Computed values

* Cu2Nb7TcO20F (Cm): r2SCAN calculated bandgap energy 0.8 eV
* Mg23AuW7ReO48 (P1): r²SCANh formation enthalpy -2.6 eV per atom